First-principles data

- SrHfO₃ perovskite, (001) film at -1% biaxial strain, space group P21/m, pseudocubic axes a ≤ b: PBEsol on r2SCAN+rVV10 geometries (remark: not checked against measurements) mean Born effective charge of O along a -2.75 e, mean Born effective charge of O along b -2.74 e, mean Born effective charge of O along c -2.74 e
- rutile TiO₂ with 2 Al_Ti and 1 V_O per 16-f.u. cell, lowest arrangement found, (101) film clamped to the lattice of IrO2, space group Cm, the ideal rutile cell's axes: PBEsol on r2SCAN+rVV10 geometries (remark: not checked against measurements; the rutile cell can't hold a distortion that may lower it; functionals give different space groups; for one orientation of the dopants) mean Born effective charge of O along a -2.81 e, mean Born effective charge of O along b -2.69 e, mean Born effective charge of O along c -3.44 e
- rutile TiO₂ with 2 Y_Ti and 1 V_O per 16-f.u. cell, lowest arrangement found, stress-free, space group P1, the ideal rutile cell's axes a ≤ b: PBEsol on r2SCAN+rVV10 geometries (remark: not checked against measurements; the rutile cell is partly reconstructed; the rutile cell can't hold a distortion that may lower it) mean Born effective charge of O along a -2.81 e, mean Born effective charge of O along b -2.79 e, mean Born effective charge of O along c -3.31 e
- SrSnO₃ perovskite, (001) film at +1% biaxial strain, space group Pnma, pseudocubic axes a ≤ b: PBEsol on r2SCAN+rVV10 geometries (remark: not checked against measurements) mean Born effective charge of O along a -2.29 e, mean Born effective charge of O along b -2.29 e, mean Born effective charge of O along c -2.25 e